Q: What does rev-vdW-DF2//r²SCAN+rVV10 give for HCl-treated amorphous HfO₂ with 5.0 HCl/nm² adsorbed on a surface that started with 6.7 OH/nm² (1.20 nm² surface cell) (remark: a rebuilt layer, which a real surface needn't reach; one patch of a glass that a learned potential made)?
A: The E_vac(modified) − E_vac(unmodified), each relative to the potential deep in the slab is 1.38 eV.